We ran r²SCAN+rVV10 on a surface O atom (bonded to 2 Hf, and to Hf of the adsorbate; accepting an H bond from O; 0.4 Å below the adsorbate-free surface's top heavy atom) beside intact adsorbed HfCl4 on aminated (001) surface of monoclinic HfO₂ with 3.8 bridging NH₂ and 3.8 bridging OH groups per nm² (at a coverage of 0.95/nm²) (remark: the surface is metastable, as it has a lower form) and found that its minimum O–Hf bond length is 2.07 angstrom, its maximum O–Hf bond length is 2.12 angstrom, its O–Hf bond length to the adsorbate is 2.05 angstrom and its r(H···A) as hydrogen-bond acceptor from O–H is 1.75 angstrom.